Simulation summary

Calculations on HfI4 adsorbed on bare Cu2O(111) (coverage 0.81 per nm², intact) with RPBE-D3//r2SCAN+rVV10 (remark: not checked against measurements; partly dissociated, with a bond stretched by over 18%; the surface is metastable, as it has a lower form; at best metastable, as a reacted form is lower in r2SCAN+rVV10; a bond of the surface opens) yield an adsorption energy (negative if bound) of -4.88 eV.
Calculations on one Zn atom on a free-standing 1H-MoS2 sheet with an O impurity on one S site of the upper surface with rev-vdW-DF2 on r2SCAN+rVV10 geometries (remark: the same calculation in r2SCAN+rVV10 missed its lab check) yield a binding energy (at its deepest site, against the free atom, positive if bound) of 0.27 eV, an energy relative to the free atom (at the transition state for passing through) of 5.34 eV, an energy relative to an adatom on the pristine sheet (at its deepest site) of -0.12 eV and an energy relative to an adatom on the pristine sheet (at the transition state for passing through) of 5.49 eV.
With transition-state theory with Eckart tunneling on ωB97M-V//ωB97X-D3(BJ), we obtain for the gas-phase oxidative addition Rh(acac)(cod) + HI → RhH(acac)(cod)I (acac: acetylacetonate, cod: 1,5-cyclooctadiene) (remark: this method missed its lab check on rates; may be far slower at low pressure) a log10 of the rate constant in cm³ molecule⁻¹ s⁻¹ (100 °C, high-pressure limit) of -16.6, a log10 of the rate constant in cm³ molecule⁻¹ s⁻¹ (200 °C, high-pressure limit) of -16.1, a log10 of the rate constant in cm³ molecule⁻¹ s⁻¹ (300 °C, high-pressure limit) of -15.7 and a log10 of the rate constant in cm³ molecule⁻¹ s⁻¹ (400 °C, high-pressure limit) of -15.4.
Calculations on F in an interstitial position in GaN (charge +1, C1 symmetry, local vibrational mode: the highest of 2, mainly a stretch of N-F) with HSE06 at r2SCAN's lattice (remark: may lie within the host's longitudinal optical band) yield a harmonic wavenumber of 887 cm-1.
With ωB97X-D3(BJ), we obtain for gaseous NbO(NH2)3⁻ (doublet, anion of: triamidooxoniobium) a Nb-O distance of 1.746 Å, a shortest Nb-N distance (center to ligand) of 2.063 Å, a longest Nb-N distance (center to ligand) of 2.080 Å, a smallest N-Nb-N angle of 86 degrees, a largest N-Nb-N angle of 114 degrees and a smallest N-Nb-O angle of 112 degrees.
Calculations on an O atom (neighbours Ga at 1.88 Å (which has 4 O), Zn at 1.97 Å (4 O), In at 2.06 Å (4 O); 2.78 Å from the defect) at an O vacancy (charge +2; the missing O was bonded to 3 In and 1 Ga; nearest metals Ga at 2.1 Å, In at 2.3 Å, In at 2.4 Å, In at 2.5 Å and Zn at 3.1 Å) in InGaZnO4 (amorphous) with r2SCAN (remark: such values missed their lab check; a learned potential made the glass; includes a lasting rearrangement of the glass; the sign means little, as η is near 1) yield a quadrupole coupling C_Q of ¹⁷O of -3.85 MHz and a field-gradient asymmetry η of 0.93.
With harmonic transition-state theory on optB88-vdW//rev-vdW-DF2, we obtain for dissociation of adsorbed Al(CH3) into Al* and CH3* on Al/Sc-terminated Al3Sc(111) (remark: the same calculation in rev-vdW-DF2 missed its lab check on barriers; a stray imaginary mode, so a lower structure may lie near) a log10 of the forward rate constant in s⁻¹ (200 °C) of 1.2, a log10 of the forward rate constant in s⁻¹ (300 °C) of 3.3, a log10 of the forward rate constant in s⁻¹ (400 °C) of 4.8 and a log10 of the backward rate constant in s⁻¹ (300 °C, per site at unit coverages) of 6.7.
With r2SCAN, we obtain for amorphous La2Si2O7 with one added Cu atom (charge state 0, averaged over cells) (remark: a learned potential made the glass; charge or spin leaves the guest in some cells) a Bader charge of Cu (at the start of migration) of 0.28 e, a net spin moment (at the start of migration) of 1 μB, a distance from Cu to its nearest atom (at the start of migration) of 1.95 Å and a strain energy of the glass (at the start of migration) of 0.67 eV.
Calculations on an isolated system of one neutral chlorine atom and one neutral scandium atom (most stable electronic state found, E = 0 for the dissociated atoms) with scalar-relativistic MP2 (remark: not checked against measurements) yield an interaction energy (0.15 Å apart) of 12213.0 eV, an interaction energy (0.2 Å apart) of 7015.5 eV, an interaction energy (0.25 Å apart) of 4501.8 eV, an interaction energy (0.3 Å apart) of 3027.6 eV, an interaction energy (0.35 Å apart) of 2070.1 eV and an interaction energy (0.4 Å apart) of 1465.6 eV.
Calculations on CH3CCH adsorbed on Ni(111) with detailed balance with unit sticking on RPBE//rev-vdW-DF2 (remark: the same calculation in rev-vdW-DF2 missed its lab check on binding energies) yield a log10 of the desorption rate constant in s⁻¹ (200 °C) of -0.1, a log10 of the desorption rate constant in s⁻¹ (300 °C) of 2.9 and a log10 of the desorption rate constant in s⁻¹ (400 °C) of 5.0.
With ωB97X-D3(BJ), we obtain for gaseous Co(CO)3⁻ (singlet, anion of: tricarbonylcobalt) a zero-point energy of 0.643 eV, a lowest harmonic wavenumber of 46 cm-1 and a highest harmonic wavenumber of 2047 cm-1.
With transition-state theory on rev-vdW-DF2//r2SCAN+rVV10, we obtain for butanethiol adsorbed on Si0.5Ge0.5(100)-2×1 surface with one hydrogen atom bonded to each end of every dimer (1.22 nm² slab cell, gas phase at 10 Pa) (remark: not checked against measurements; one random arrangement of the alloy) a log10 of the equilibrium fractional coverage by the intact molecule, ignoring reactions (250 °C) of -9.6.
With transition-state theory on rev-vdW-DF2//r2SCAN+rVV10, we obtain for the reaction PH2(tBu) → C4H10P* + H* (by P-H scission, with the H going to the surface's N, opening one of the surface's Si-N bonds; PH2(tBu) = (tert-butyl)phosphine) on a-Si3N4 slab terminated by NH2 (4.3 nm⁻²) and NH (4.3 nm⁻²) (1.16 nm² slab cell, gas phase at 10 Pa) (remark: this method missed its lab check on sticking probabilities; its edge-sharing tetrahedra may be unusually reactive; one patch of a glass that a learned potential made; the slab has a lower form) a Arrhenius activation energy of the reaction from the adsorbed state (250 °C) of 1.69 eV, a log10 of the rate constant of the reaction from the adsorbed state in s⁻¹ (250 °C) of -4.9, a log10 of the reverse rate constant in s⁻¹ (250 °C) of 4.9 and a log10 of the forward rate per site in s⁻¹, ignoring the reverse reaction (250 °C) of -13.3.
With RPBE + transition-state theory with r2SCAN vibrations, we obtain for a Hf self-interstitial in HfSi (Pnma) (remark: the same calculation in r2SCAN missed its lab check on diffusion in compounds; its lowest form is Hf on Si's site plus Si interstitial; a lower path may exist) a log10 of the defect's own diffusion coefficient in cm²/s at 300 °C (along c) of -18.7.
With r2SCAN+rVV10, we obtain for a Cl atom (bonded to 3 Ru of the surface) of the adsorbed product of the step WCl5 → WCl4* + Cl* on pristine Ru(0001) (adsorbate coverage of 0.99 per nm²) (remark: the product may have lower forms) a shortest bond length Cl-Ru (to the surface) of 2.47 Å, a longest bond length Cl-Ru (to the surface) of 2.48 Å and a height above the adsorbate-free surface's top heavy atom of 1.9 Å.
With r2SCAN+rVV10, we obtain for BuOH adsorbed on dried amorphous SiO2, with strained, exposed Si and 1.4 free OH per nm² (coverage 0.69 per nm², intact) (remark: one small patch, and a learned potential made the glass; the surface is metastable, as it has a lower form) a net Bader charge on the adsorbate of 0.03 e and a vacuum level shift on adsorption of -0.89 eV.
With B2GP-PLYP-D3(BJ)//ωB97X-D3(BJ), we obtain for HfCl3⁻ formation through loss of neutral GeH3 in DEA to gaseous Hf(GeH3)Cl3 (remark: not checked against measurements) a thermochemical threshold energy at 0 K of 1.44 eV.
Calculations on the reaction [C5H7O2]* + HfCp(NMe2)3 → NMe2* + [C5H7O2]Hf(C5H5)(NMe2)2* (HfCp(NMe2)3 = (cyclopentadienyl)tris(dimethylamido)hafnium) at a full inhibitor layer of acetylacetone (enol) (bound by Hacac + OH* → C5H7O2* + H2O; 3.3 per nm²) on amorphous HfO2 with 6.7 OH per nm² (1.19 nm² cell) with optB88-vdW//r2SCAN+rVV10 (remark: not checked against measurements; one patch of a glass that a learned potential made) yield a reaction energy (from the separated reactants to the adsorbed products) of 0.14 eV.
Calculations on the surface step Si2H6* + Cl* → SiH3SiH2* + HCl* on δ-Ni2Si(100) terminated by Ni, with Miller indices referred to axes b < a < c with RPBE//rev-vdW-DF2 yield an activation barrier from the separately adsorbed reactants of 1.32 eV.
With r2SCAN+rVV10, we obtain for a B atom (in BCl2; bonded to 2 Cl, and to O of the surface) of reacted BCl3 (split into BCl2 (on Mo and O) and Cl (on Mo)) on O-covered Mo(110) (0.50 ML, threefold sites, 2×1) (adsorbate coverage of 0.89 per nm²) (remark: other products may be lower) a shortest bond length B-Cl of 1.73 Å, a longest bond length B-Cl of 1.83 Å, a bond length B-O (to the surface) of 1.32 Å and a height above the adsorbate-free surface's top heavy atom of 1.6 Å.
Calculations on the gas-phase reaction HN(CH3)2 + Si(OCH3)(OSiH3)3 → CH3OH + Si(OSiH3)3(N(CH3)2) (second reactant: a molecular model of a methoxy group; surface modeled: silica) with transition-state theory with Eckart tunneling on r2SCAN-D4//ωB97X-D3(BJ) (remark: not checked against measurements) yield a log10 of the rate constant in cm³ molecule⁻¹ s⁻¹ (100 °C, high-pressure limit) of -30.5, a log10 of the rate constant in cm³ molecule⁻¹ s⁻¹ (200 °C, high-pressure limit) of -27.7, a log10 of the rate constant in cm³ molecule⁻¹ s⁻¹ (300 °C, high-pressure limit) of -25.8 and a log10 of the rate constant in cm³ molecule⁻¹ s⁻¹ (400 °C, high-pressure limit) of -24.4.
With DD-PBE0 on HSE06 geometries, we obtain for C on Al's site next to interstitial H in alpha-Al2O3 (R-3c) (charge +1, spin 1/2, about C1 symmetry, nucleus: O with 1 C at 1.40 Å and 1 Al at 1.99 Å, 1.4 Å from the atom with the most spin) (remark: this charge is never the stable one) an isotropic ¹⁷O hyperfine coupling a of -18.6 MHz, an axial ¹⁷O hyperfine coupling b (A∥ = a + 2b) of -12.8 MHz, a quadrupole coupling eQVzz/h of ¹⁷O of -8.70 MHz and a net spin on the atom (in its Voronoi cell) of 0.059 electrons.
Calculations on the band of the Ge-H stretch of GeH2 bonded to two Si (the higher in wavenumber of 2 such; one mode per cell) at the reacting site before the step H* + H* → H2(g) (with both atoms from the first of two neighbouring top atoms that aren't dimerised (SiH-H and GeH-H); each site atom also has an outer H) on Si(001)-(2×1):H surface (slab model with a cell area of 2.4 nm²) with r2SCAN+rVV10 yield a mean length of the stretching bonds of 1.530 Å and a Cartesian force constant between the bond's two atoms (along the bond) of 15.6 eV/Å².
Calculations on Ti_4 cluster supported on a WS2 monolayer (most stable structure located, not reacted with the substrate) with rev-vdW-DF2 (remark: the same calculation in r2SCAN+rVV10 missed its lab check; rests on an intact structure that is metastable against reacting with the surface) yield an energy to detach one atom as an isolated adatom of 1.13 eV and an energy to split into adsorbed clusters of 2 and 2 atoms of 2.85 eV.